Calculated properties

Si3Ge (P-4m2) with P on 3.12% of the Ge sites (3.8×10²⁰ cm⁻³) (ordered alloy, periodic array of neutral dopants, at the undoped r2SCAN lattice, no spin-orbit coupling) was studied in r²SCAN (remark: the same calculation in HSE06 missed its lab check), where its theoretical bandgap shift upon doping, measured between the host-like band edges equals -0.036 eV.
SiGe (F-43m) with Ga replacing 3.12% of the Si atoms (7.3×10²⁰ cm⁻³) (ordered alloy, periodic array of neutral dopants, at the undoped r2SCAN lattice, no spin-orbit coupling) was studied in HSE06 on r2SCAN geometries (remark: this method missed its lab check), where its theoretical bandgap shift upon doping, measured between the host-like band edges equals -0.081 eV.
Within LAK on r2SCAN geometries, bulk Ge (Fd-3m) containing Te_Ge defects at a site fraction of 0.781% (3.4×10²⁰ cm⁻³) (periodic array of neutral dopants, at the undoped r2SCAN lattice, no spin-orbit coupling, conduction band edge taken at L) (remark: the same calculation in HSE06 missed its lab check; its carriers are neither clearly free nor bound) is found to have a theoretical bandgap shift upon doping, measured between the host-like band edges of -0.031 eV.
Within HSE06 on r2SCAN geometries, InP (F-43m) with Se replacing 3.12% of the P atoms (6.1×10²⁰ cm⁻³) (periodic array of neutral dopants, at the undoped r2SCAN+rVV10 lattice, no spin-orbit coupling) (remark: this method missed its lab check) is found to have a theoretical bandgap shift upon doping, measured between the host-like band edges of -0.047 eV.
Within HSE06 on r2SCAN geometries, cubic In2O3 (space group Ia-3) in which Tl replaces 3.12% of the In atoms (9.5×10²⁰ cm⁻³) (periodic array of neutral dopants, site beside 6 O, at the undoped r2SCAN lattice, site symmetry 2, no spin-orbit coupling) (remark: this method missed its lab check; another form is close in energy, and other methods may prefer it; other states lie between the host-like edges) is found to have a theoretical bandgap shift upon doping, measured between the host-like band edges of -0.078 eV.
3C-SiC (F-43m) containing 1.5×10²¹ cm⁻³ of substitutional P_Si (3.12% of the Si sublattice) (periodic array of neutral dopants, at the undoped r2SCAN lattice, no spin-orbit coupling) was studied in r²SCAN (remark: the same calculation in HSE06 missed its lab check), where its theoretical bandgap shift upon doping, measured between the host-like band edges equals -0.008 eV.
Within TASK on r2SCAN geometries, In-doped ZnO (P63mc, 2.08% of Zn sites substituted, 8.8×10²⁰ cm⁻³) (periodic array of neutral dopants, at the undoped r2SCAN lattice, no spin-orbit coupling) (remark: the same calculation in HSE06 missed its lab check) is found to have a theoretical bandgap shift upon doping, measured between the host-like band edges of -0.144 eV.
InGaZnO4 (R3m) with Sr on 25% of the Zn sites (3.1×10²¹ cm⁻³) (crystal with Ga and Zn in separate layers, periodic array of neutral dopants, at the undoped r2SCAN lattice, no spin-orbit coupling) was studied in r²SCAN (remark: the same calculation in HSE06 missed its lab check), where its theoretical bandgap shift upon doping, measured between the host-like band edges equals 0.434 eV.